formula & space group & system & theory & remark & defect formation enthalpy ΔHf [eV] \\
\hline
Cd6ZnS7 & #1 & neutral interstitial S (S_i), 28-atom cell, from the pure elements & PBE+D3(BJ) & doubtful: it includes the strain energy of another functional's geometry & 1.41 \\
Hf3Nb5N8 & Pmm2 & neutral N vacancy (site 1 of 4), 32-atom cell, from the pure elements & PET-MAD-S 1.6 (machine-learned potential) & - & 2.87 \\
MnB2 & #191 & neutral N in an interstitial position (N_i), 24-atom cell, B-rich & GGA-PBEsol & - & 4.87 \\
Ga2AlInO6 & R3 & neutral Al-on-In antisite, 40-atom cell, from the pure elements & GGA-PBEsol & - & -3.47 \\